r2SCAN+rVV10 run on low-k organosilicate glass (SiCOH) with a 1:3 CH3:Si ratio (Si30C10O55H30 supercell), reaction Si-CH3 + CH3OH → Si-OCH3 + CH4 of one molecule with one Si-CH3 bond, at one 1.83 Å bond picked as typical, with the attacked Si bonded to O at 1.61, O at 1.62, O at 1.64 and C at 1.83 Å, and the leaving C to 3 H and 1 Si at angles of 110°, 111° and 112° to the bond, in the product (remark: the glass is a bond-switching model) finished: distance between the attacked Si and the O of the molecule = 1.61 Å